DFT results

r2SCAN meta-GGA predicts that the (110) surface of TiWCr2N2 (P4mm) (6.2 Å film) has a near-Fermi-level density of states (DOS, window half-width ≈ 0.2 eV) of 0.563 states/eV per atom.
HISS predicts that the (11-20) surface of YScSe2 (P-3m1) (9.5 Å film) has a near-Fermi-level density of states (DOS, window half-width ≈ 0.2 eV) of 0.530 states/eV per atom.
r2SCAN meta-GGA gives Mn2B (I4/mcm) a near-Fermi-level density of states (DOS, window half-width ≈ 0.2 eV) of 0.790 states/eV per atom.
r2SCAN meta-GGA gives V5Ir4Pt (No. 123) a near-Fermi-level density of states (DOS, window half-width ≈ 0.2 eV) of 0.986 states/eV per atom.
TM predicts that the (001) facet of Ru5AuGa6 (No. 71) (19.1 Å film) has a near-Fermi-level density of states (DOS, window half-width ≈ 0.2 eV) of 0.570 states/eV per atom.
HSE03 gives the (11-20) facet of CrRh3 (No. 187) (8.0 Å film) a near-Fermi-level density of states (DOS, window half-width ≈ 0.2 eV) of 0.812 states/eV per atom.
r2SCAN meta-GGA predicts that the (101) facet of Nb3Si2 (No. 127) (9.3 Å film) has a near-Fermi-level density of states (DOS, window half-width ≈ 0.2 eV) of 0.565 states/eV per atom.
HSE06+D3(BJ) predicts that HfNb2Te6 (No. 12) has a near-Fermi-level density of states (DOS, window half-width ≈ 0.2 eV) of 0.395 states/eV per atom.
optB88-vdW gives Sc3IrGa5 (P-62m) (remark: doubtful) a near-Fermi-level density of states (DOS, window half-width ≈ 0.2 eV) of 0.357 states/eV per atom.
rev-vdW-DF2 gives HfSbS4 (C2/m) a near-Fermi-level density of states (DOS, window half-width ≈ 0.2 eV) of 0.303 states/eV per atom.
GGA-PBEsol predicts that a (110)-oriented slab of Ta5Mo4Co (about 9 Å thick, with Pt for the outermost Co) has a near-Fermi-level density of states (DOS, window half-width ≈ 0.2 eV) of 0.745 states/eV per atom.
HSE06 hybrid DFT predicts that a (110)-oriented slab of Ca4Al2N (about 8 Å thick (on the ordered crystal's own axes)) has a near-Fermi-level density of states (DOS, window half-width ≈ 0.2 eV) of 0.309 states/eV per atom.
HSE06 hybrid DFT gives a (001)-oriented slab of NbGe (about 10 Å thick, with Ta for the outermost Nb) a near-Fermi-level density of states (DOS, window half-width ≈ 0.2 eV) of 0.306 states/eV per atom.
GGA-PBEsol gives the (110) facet of MnGaB (No. 65) (5.5 Å film) a near-Fermi-level density of states (DOS, window half-width ≈ 0.2 eV) of 0.364 states/eV per atom, a spin polarization near EF of 21.32 % and a largest atomic spin magnetic moment of 2.145 μB.
rev-vdW-DF2 gives a freestanding sheet of Bi3Te4 (No. 166) (1 layer) a near-Fermi-level density of states (DOS, window half-width ≈ 0.2 eV) of 0.484 states/eV per atom.
GGA-PBEsol predicts that Ir5CoAl4 (No. 123) has a near-Fermi-level density of states (DOS, window half-width ≈ 0.2 eV) of 0.494 states/eV per atom, a spin polarization near EF of -61.35 %, a GH of 119.8 GPa, a polycrystalline Young's modulus (Hill) of 310.4 GPa, a C11 of 375.9 GPa and a C12 of 182.6 GPa.
GGA-PBEsol predicts that a (100) film of Fe2O3 (about 10 Å thick) has a near-Fermi-level density of states (DOS, window half-width ≈ 0.2 eV) of 0.673 states/eV per atom, a spin polarization near EF of -87.62 % and a largest atomic spin magnetic moment of 2.369 μB.
GGA-PBEsol gives the (110) facet of ZrPd2In (No. 225) (9.2 Å film) a near-Fermi-level density of states (DOS, window half-width ≈ 0.2 eV) of 0.702 states/eV per atom.
HISS predicts that the (100) facet of ZrIn2Al (No. 139) (8.2 Å film) (remark: doubtful) has a near-Fermi-level density of states (DOS, window half-width ≈ 0.2 eV) of 0.572 states/eV per atom.
HSE06 hybrid DFT predicts that the (110) facet of YSc4 (No. 87) (20.7 Å film) has a near-Fermi-level density of states (DOS, window half-width ≈ 0.2 eV) of 1.357 states/eV per atom.
r2SCAN meta-GGA predicts that the (100) facet of Nb8Ir (No. 139) (14.5 Å film) has a near-Fermi-level density of states (DOS, window half-width ≈ 0.2 eV) of 0.993 states/eV per atom.
r2SCAN meta-GGA predicts that the (11-20) surface of HfTiAsP (P-3m1) (9.0 Å film) has a near-Fermi-level density of states (DOS, window half-width ≈ 0.2 eV) of 0.508 states/eV per atom.
r2SCAN+rVV10 predicts that the (110) facet of Sc4FeGa3 (No. 123) (6.8 Å film) has a near-Fermi-level density of states (DOS, window half-width ≈ 0.2 eV) of 0.780 states/eV per atom, a spin polarization near EF of -19.73 % and a largest atomic spin magnetic moment of 2.845 μB.
DFT-LDA predicts that the (100) facet of YGeS (No. 139) (3.7 Å film) has a near-Fermi-level density of states (DOS, window half-width ≈ 0.2 eV) of 0.713 states/eV per atom.